First-principles data

zinc blende GaP, (311) face | r2SCAN+rVV10 (remark: may be polar) | specific surface energy 1.29 J/m^2 [experiment: GaP (F-43m): surface energy 1.5 J/m² (single crystal, (110) face, indentation bend fracture)]
ordered ZnTe0.125Se0.875 (F-43m), (211) face | DFT (r2SCAN) (remark: may be polar) | specific surface energy 0.69 J/m^2
Mn3FeCo4 (P4/mmm), (100) face | DFT (r2SCAN) | specific surface energy 2.41 J/m^2
Y5Ge3 (P63/mcm), (10-12) face | DFT (r2SCAN) | specific surface energy 1.16 J/m^2
YCu2Ge2 (I4/mmm), (103) face | DFT (r2SCAN) | specific surface energy 1.05 J/m^2
HgGa4Sb4Te (R3m), (11-23) face | r2SCAN+rVV10 | specific surface energy 0.64 J/m^2
Ti4GeSi7 (I212121), (012) surface | DFT (r2SCAN) | specific surface energy 1.85 J/m^2
Y2Ga7 (C2/m), (40-1) face | DFT (r2SCAN) | specific surface energy 0.88 J/m^2
Zr5CuBi3 (P63/mcm), (0001) face | r2SCAN+rVV10 | specific surface energy 1.53 J/m^2
Ca2Nb2O7 (Fd-3m), (100) surface | DFT (r2SCAN) | specific surface energy 1.40 J/m^2
Ga3O3(PO4) (R3m), (01-11) face | DFT (r2SCAN) | specific surface energy 1.47 J/m^2
GdCuAs2 (P4/nmm), (102) face | DFT (r2SCAN) | specific surface energy 0.90 J/m^2
La4Ga3Ge (Pmm2), (001) surface | DFT (r2SCAN) | specific surface energy 0.58 J/m^2
Cu23Ag17 (P1), (001) surface | DFT (r2SCAN) | specific surface energy 1.10 J/m^2
chalcopyrite BeSnAs2, (213) face | r2SCAN+rVV10 (remark: may be polar) | specific surface energy 1.10 J/m^2
Fe2TiGa (Fm-3m), (111) surface | DFT (r2SCAN) | specific surface energy 1.91 J/m^2
MnFeGa (P63/mmc), (11-24) surface | DFT (r2SCAN) | specific surface energy 1.66 J/m^2
Li2Cu3 (P-1), (001) face | DFT (r2SCAN) | specific surface energy 0.93 J/m^2
YCuAl (P-62m), (10-10) face | DFT (r2SCAN) | specific surface energy 1.53 J/m^2
pyrochlore La2Hf2O7 (Fd-3m), (331) face | DFT (r2SCAN) | specific surface energy 1.33 J/m^2
CuGe2As3 (Cc), (001) face | r2SCAN+rVV10 | specific surface energy 0.84 J/m^2
Cd4OS3 (Pmn21), (210) face | DFT (r2SCAN) | specific surface energy 0.48 J/m^2
Lu5Ga3 (P63/mcm), (10-11) face | DFT (r2SCAN) | specific surface energy 1.32 J/m^2
La2MgNi16 (R3m), (11-20) face | DFT (r2SCAN) | specific surface energy 1.87 J/m^2
zinc blende ZnSe (F-43m), (100) face | DFT (r2SCAN) | specific surface energy 0.60 J/m^2 [experiment: ZnSe (F-43m): surface energy 0.6 J/m² ((110) face, fracture energy, fracture experiments)]
Fe5SiB2 (I4/mcm), (213) face | DFT (r2SCAN) | specific surface energy 2.39 J/m^2
FeSi2 (Cmce), (110) face, spin-paired calculation | DFT (r2SCAN) | specific surface energy 1.91 J/m^2
Hf3NiC (Cmcm), (130) face, spin-paired calculation | DFT (r2SCAN) | specific surface energy 2.06 J/m^2
Fe3In (Pmmn), (100) face | DFT (r2SCAN) | specific surface energy 1.54 J/m^2
BaIn6Sn (P4/mmm), (101) face | DFT (r2SCAN) | specific surface energy 0.51 J/m^2
MgGeAs2 (I-42d), (116) face | r2SCAN+rVV10 | specific surface energy 0.85 J/m^2
ThNiAs2 (P4/nmm), (111) face | DFT (r2SCAN) | specific surface energy 1.14 J/m^2